Simulation summary

DFT (PBEsol) gives Al6AsP2Sb3 (Cm) (remark: doubtful: it includes the strain energy of another functional's geometry) an energy of mixing from Al2AsSb and Al2PSb in the R3m structure of -0.493 meV/atom.